First-principles data

## clean Si(001)-2×1, strained by −1.5% in its plane, reaction SiHCl3(g) → SiHCl2* + Cl* (dissociative adsorption; the two halves go to the two atoms of one dimer) at whichever two nearby dimer atoms give the lowest path (bare Si and bare Si), 2.29 nm² cell
r2SCAN+rVV10 results
R(Si-Si) in the transition-state geometry, new bond: 3.02 Å
R(Cl-Si) in the transition-state geometry, new bond: 2.39 Å
R(Si-Cl) in the transition-state geometry, bond broken: 2.17 Å
νi(TS), lower bound: 87 1/cm

## amorphous Al2O3 with 7.2 OH per 100 Å² of surface, reaction [C5H5N]* + MoO2Cl2 → [C5H5N]·MoO2Cl2 at a full inhibitor layer of pyridine (bound by pyridine → pyridine*; 0.9 per nm²), surface cell area 1.11 nm², p = 10 Pa
transition-state theory on optB88-vdW//r2SCAN+rVV10 results
remark: not checked against measurements; one patch of a glass that a learned potential made; the slab has a lower form; with estimated vibrations
log10 of the net rate per site in s⁻¹ at 250 °C, ignoring competing reactions: -3.5
log10 of the net rate per site in s⁻¹ at 400 °C, ignoring competing reactions: -0.6
log10 of the net rate per site in s⁻¹ at 550 °C, ignoring competing reactions: -0.4

## gas-phase reaction YCp2(CF3) → YCp2 + CF3
PBE0-D3(BJ) results
R(Y-C_LG) in the reactant, LG = leaving group: 2.413 Å
overall Wiberg-Mayer bond order between the leaving ligand and the rest of the complex: 0.54
inverse compliance constant of the breaking bond: 130 N/m
q_Bader(LG), reactant (LG = leaving group): -0.78 e
electronic bond dissociation energy without fragment relaxation: 457 kJ/mol

## Σ41 (540)[001] symmetric tilt grain boundary in bcc Mo
r2SCAN + Landauer transport results
remark: this method missed its lab check
Sharvin-corrected specific resistance: 0.514 fΩ m²
mean reflection coefficient for electrons: 37.6 %
G/A (Landauer): 0.7311 ×10¹⁵ S/m²

## SrZn2 (Imma), r²SCAN meta-GGA geometry, axes labelled b, c, a from longest to shortest
HSE06 results
ρλ along the a axis at constant λ: 19.1 ×10⁻¹⁶ Ω m²
resistivity–mean free path product for transport along b, constant-λ approximation: 19.1 ×10⁻¹⁶ Ω m²
resistivity–mean free path product for transport along c, constant-λ approximation: 18.9 ×10⁻¹⁶ Ω m²
ρλ product (constant mean free path, from the direction-averaged conductivity): 19.1 ×10⁻¹⁶ Ω m²

## amorphous SiO2 with 4.1 OH per 100 Å² of surface, (2,4-dimethylpentadienyl)(ethylcyclopentadienyl)ruthenium adsorbed on a full inhibitor layer of (dimethylamino)trimethylsilane (bound by SiMe3(NMe2) + H* → SiC3H9* + C2H7N; 2.8 per nm²), 1.45 nm² supercell
transition-state theory on optB88-vdW//r2SCAN+rVV10 results
remark: not checked against measurements; one patch of a glass that a learned potential made; the slab has a lower form; with estimated vibrations
base-10 logarithm of the rate constant for desorption of the intact molecule in s⁻¹ at 150 °C: 10.8
base-10 logarithm of the rate constant for desorption of the intact molecule in s⁻¹ at 250 °C: 12.4

## gaseous Rh(SiH2Cl)Cl2
ωB97X-D3(BJ) results
permanent dipole moment: 1.75 D

## Ru(0001), with a quarter layer of O in hcp hollows (2×2), surface Ru atom (bonded to 9 Ru, and to I of the adsorbate; 1.2 Å below the adsorbate-free surface's top heavy atom; one of 5 alike) beside reacted SiI4 (split into ISi (on O and Ru) and 3 × I (on Ru)), coverage 0.99 per nm²
r2SCAN on r2SCAN+rVV10 geometries results
remark: other products may be lower
atoms-in-molecules (AIM) charge on Ru in the ground state: 0.03 e
final-state Bader charge of Ru, including the core-hole charge: -0.26 e
full span of initial-state Ru 3d5/2 XPS shifts within the set of like atoms (highest − lowest): 0.23 eV

## (0001) surface of β-Si3N4 with NH2 and NH coverages of 6.0 and 6.0 nm⁻², C atom (in C2H7AlN; bonded to 3 H and C) of the adsorbed product of the step N-AlEt2* + NH3 → N-AlEt(NH2)* + C2H6 (earlier: AlEt3 monomer binds at N-H and loses Et as C2H6), adsorbate coverage of 0.67 per nm²
r2SCAN ΔSCF on r2SCAN+rVV10 geometries results
remark: not checked against measurements; the product may have lower forms
C 1s core-level shift (CLS) referenced to the C atom with 3 H and one C as neighbors in an isolated triethylaluminum (TEA) molecule: -1.35 eV
initial-state part of the C 1s shift (relative to C bonded to 3 H and C in gaseous AlEt3): -0.36 eV
final-state (screening) part of the C 1s shift (relative to C bonded to 3 H and C in gaseous AlEt3): -0.99 eV

## adsorbate-free Rh(111), Cl atom (bonded to 3 Rh of the surface) of reacted SiMe2Cl2 (split into C2H6ClSi (on Rh) and Cl (on Rh)), adsorbate coverage of 1.01 per nm²
RPBE ΔSCF on r2SCAN+rVV10 geometries results
remark: its lab check passed, but had no case like this; other products may be lower
Fermi-referenced Cl 2p3/2 XPS binding energy calibrated to a single measured peak: 198.72 eV

## gas-phase dissociative ionization e⁻ + GaMe(nPr) → GaMe + nPr⁺ (rearranged) + 2 e⁻
ωB97M-V//ωB97X-D3(BJ) results
remark: not checked against measurements
thermochemical threshold Eth(0 K): 8.26 eV

## platinum (Pt) (Fm-3m), C trapped at a vacancy
r2SCAN+rVV10 on rescaled r2SCAN geometries results
remark: not checked against measurements; run without spin, though r2SCAN would give the crystal moments
base-10 logarithm of the number of vacancies per host atom needed to bind half of the carbon atoms at 100 °C: -3.4
base-10 logarithm of the number of vacancies per host atom needed to bind half of the carbon atoms at 400 °C: -2.2
base-10 logarithm of the number of vacancies per host atom needed to bind half of the carbon atoms at 800 °C: -1.7

## isolated Cl⁰–Tl⁰ atom pair, lowest state found, head-on (180° c.m. scattering), c.m. energies
scalar-relativistic Hartree-Fock results
remark: not checked against measurements
classical turning point at 300 eV: 0.861 Å
classical turning point at 1000 eV: 0.621 Å
classical turning point at 3000 eV: 0.4336 Å

## breakdown of CCHCH2CCCHC already adsorbed on iridium (111) into CHCCCH2CHC* and adsorbed C
rev-vdW-DF2 results
remark: this method missed its lab check
forward activation barrier from the adsorbed reactant: 1.43 eV

## H atom transfer from adsorbed CCHC to the Al-terminated Al3Ta(110) surface, leaving CCC*
harmonic transition-state theory on optB88-vdW//rev-vdW-DF2 results
remark: the same calculation in rev-vdW-DF2 missed its lab check on barriers
log10 kf(200 °C) in s⁻¹: 0.1
log10 kf(300 °C) in s⁻¹: 2.3
log10 kf(400 °C) in s⁻¹: 4.0
log10 of the reverse rate constant in s⁻¹ at 300 °C, per site at unit coverages: 1.7

## slab model of the monoclinic HfO2 (100) surface (P21/c, free-standing, 6 cation layers), +3% in-plane biaxial strain, unpassivated
r2SCAN+rVV10 results
remark: not checked against measurements
average surface M–O_2c bond length: 1.97 Å
Bader partial charge averaged over surface oxygen atoms bridging 2 cations: -1.21 e
average surface M–O_4c bond length: 2.27 Å
Bader partial charge averaged over surface oxygen atoms bridging 4 cations: -1.38 e